Task: estimate the RPBE//rev-vdW-DF2 result for the CH₃CH + O → CH₃C + OH reaction with all species adsorbed on Mo(111) (remark: not checked against measurements).
Answer: energy of reaction with all species adsorbed separately 0.00 eV

Task: estimate the RPBE//r2SCAN+rVV10 result for the reaction SiMe3* → SiMe2* + Me* (further dissociation; following SiMe3(NMe2) → SiMe3* + NMe2*; the grafted Si is bonded to three W of the surface) on uncovered W(110) surface (slab model with a 1.13 nm² lateral cell) (remark: not checked against measurements).
Answer: energy change of the reaction 0.12 eV and ΔE_r to the product at the lowest-energy site found -0.23 eV

Q: What does r2SCAN+rVV10 give for the reaction [C4H9O3P]H* + MoO2Cl2 → [C4H9O3P]MoO2Cl* + HCl at a full inhibitor layer of butylphosphonic acid (bound by BuPO3H2 + OH* → PC4H10O3* + H2O; 0.7 per nm²) on methylated amorphous SiO2 (a model of SiOCH), with 2.8 Si-CH3 and 1.4 OH per nm² (1.45 nm² cell) (remark: not checked against measurements; one patch of a glass that a learned potential made; the slab may have a lower form)?
A: The energy of the separated products relative to the separated reactants is -0.11 eV.

Q: What does optB88-vdW//rev-vdW-DF2 give for the reaction Ru(Me-amd)2(CO)2* → Ru(CH3NC(CH3)NCH2)(Me-amd)(CO)2* + H* on Ru/Si-terminated CsCl-type RuSi(110) (Me-amd: N,N'-dimethylacetamidinate) (remark: this method puts whole depositions too far uphill)?
A: The energy of reaction with all species adsorbed separately is -1.63 eV.

Task: estimate the r2SCAN+rVV10 result for the reaction [C4H9S]* + Hf(NMe2)4 → NMe2* + [C4H9S]Hf(NMe2)3 (Hf(NMe2)4 = tetrakis(dimethylamido)hafnium) at a full inhibitor layer of butanethiol (bound by BuSH + OH* → C4H9S* + H2O; 2.7 per nm²), less one molecule per cell, on amorphous TiO₂ with 4.1 OH/nm² (1.46 nm² of surface per supercell) (remark: not checked against measurements; one patch of a glass that a learned potential made).
Answer: energy of the separated products relative to the separated reactants -0.06 eV

Q: What does r2SCAN+rVV10 give for the reaction O-H* + MoO2(acac)2 → O-MoO2(acac)* + Hacac (MoO2(acac)2 = bis(acetylacetonato)dioxomolybdenum) on β-Si₃N₄(0001) with surface group densities of 6.0 nm⁻² (OH) and 6.0 nm⁻² (NH) (1.50 nm² of surface per supercell) (remark: not checked against measurements; the slab has a lower form)?
A: The adsorbed-product state energy with respect to the isolated reactants is -1.00 eV, the energy of the separated products relative to the separated reactants is -0.35 eV and the ΔE_des (gaseous product) is 0.66 eV.

Q: What does optB88-vdW//rev-vdW-DF2 give for Nb(CH₃O)* + H* → Nb* + CH₃OH* on an Si-terminated NbSi₂(10-12) slab (remark: this method puts whole depositions too far uphill; the surface itself rearranges)?
A: The energy of reaction with all species adsorbed separately is 1.84 eV.

Task: estimate the HSE06-D3(BJ)//r2SCAN+rVV10 result for the reaction CH3* + H* → CH4(g) (recombinative desorption) at two neighbouring atoms of a step's edge (Si-CH3 and Ge-H) on otherwise hydrogen-covered silicon (001)-(2×1) surface with SB steps in the nonrebonded configuration (slab model with a 4.73 nm² lateral cell) (remark: not checked against measurements; a state with two lone dangling bonds may have a lower, spin-polarized form; its electronic state is in doubt).
Answer: reaction energy with products at infinite separation 1.74 eV, reaction energy with products still adsorbed 1.56 eV and desorption energy of the volatile product 0.18 eV

Q: What does r2SCAN+rVV10//rev-vdW-DF2 give for the reaction AlH2(N(CH3)3)* → AlH2* + N(CH3)3* on Al/Co-terminated CoAl(110) (remark: this method puts whole depositions too far uphill; the slab's lower magnetic state isn't used)?
A: The energy of reaction with all species adsorbed separately is 0.50 eV.

Task: estimate the rev-vdW-DF2 result for the reaction acac* + H2O* → Hacac* + OH* on Ni(111) (Hacac: acetylacetone (enol), acac: acetylacetonate) (remark: not checked against measurements).
Answer: energy of reaction with all species adsorbed separately 0.00 eV

Task: estimate the rev-vdW-DF2 result for the elementary step SiIOC(CH₃)(CHC(CH₃)(O))* → acac* + SiI* over the Co/Si-terminated CoSi(100) slab (acac: acetylacetonate) (remark: not checked against measurements; close to its periodic image, so may depend on the cell's size).
Answer: energy of reaction with all species adsorbed separately 0.27 eV

Q: What does r2SCAN+rVV10 give for the reaction TiCl4 → TiCl3* + Cl* at a full inhibitor layer of acetylacetone (enol) (bound by Hacac → C5H7O2* + ½ H2; 3.4 per nm²), less one molecule per cell, on clean TiN(100) (1.78 nm² of surface per supercell) (remark: not checked against measurements)?
A: The adsorbed-product state energy with respect to the isolated reactants is -3.50 eV.

Q: What does rev-vdW-DF2 give for the ligand-loss step Al(CH₃CH(CH₂)CH₃)3I(ad) → Al(CH₃CH(CH₂)CH₃)2I(ad) + CH₃CH(CH₂)CH₃(ad) on the Al-terminated Al₃Ti(110) slab (remark: this method puts whole depositions too far uphill)?
A: The energy of reaction with all species adsorbed separately is -0.33 eV.

Q: What does optB88-vdW//r2SCAN+rVV10 give for the reaction O-H* + Ru(EtCp)2 → O-Ru(EtCp)* + EtCpH (Ru(EtCp)2 = bis(ethylcyclopentadienyl)ruthenium) at a full inhibitor layer of butanethiol (bound by BuSH + OH* → C4H9S* + H2O; 3.3 per nm²) on amorphous HfO₂ with 6.7 OH/nm² (1.19 nm² of surface per supercell) (remark: not checked against measurements; one patch of a glass that a learned potential made)?
A: The adsorbed-product state energy with respect to the isolated reactants is 0.11 eV.

Task: estimate the r2SCAN+rVV10 result for the etch step (*Si)2SiH2 + H(g) → (*Si)SiH3 + *Si• (H• breaking the Si-Si back bond; once the site has reacted with 1 H2) on Si(111) whose top-layer Si atoms each carry one H (periodic surface cell, 1.15 nm² in area) (remark: not checked against measurements).
Answer: reaction energy referenced to the separated reactants -1.27 eV

Task: estimate the rev-vdW-DF2 result for the conversion of IrCl₃* + SiI₃* into IrCl₂* + SiClI₃* on the Si-terminated IrSi(011) slab (bulk cell with b < a < c) (remark: this method puts whole depositions too far uphill; a bond is so stretched that an adsorbate may be little more than its pieces).
Answer: energy of reaction with all species adsorbed separately 0.84 eV